DFT results

cerium ruthenium iridium boride (Ce₂Ru₃Ir₃B₄) [P6/mmm, hexagonal], (303̄2) surface
functional: r2SCAN meta-GGA
E_surf: 2.40 J m⁻²

Ni7PtSi8 [P-1], (001) surface, no spin
functional: r2SCAN+rVV10
E_surf: 2.17 J m⁻²

neodymium orthoantimonate (1 0 0) surface [P2₁/c, monoclinic]
functional: r2SCAN meta-GGA
E_surf: 1.07 J m⁻²

Pt-Ga compound Pt₃Ga [P4/mbm, tetragonal], (1 0 0) surface
functional: r2SCAN meta-GGA
E_surf: 1.92 J m⁻²

palladium copper germanide (Pd₄Cu₃Ge) [I4/mmm, tetragonal], (1 1 4) surface
functional: r2SCAN meta-GGA
E_surf: 1.46 J m⁻²

lithium niobium oxide (Li₂Nb₄O₁₁) [C2/c, monoclinic], (3 1 3̄) surface
functional: r2SCAN meta-GGA
E_surf: 0.91 J m⁻²

Ge₅Te₆ (011̄8) surface [R3̄m, rhombohedral]
functional: r2SCAN meta-GGA
remark: perhaps lowered by a distortion
E_surf: 0.17 J m⁻²

Ga4GeSb2Te [I-42m], (110) surface
functional: r2SCAN meta-GGA
E_surf: 0.57 J m⁻²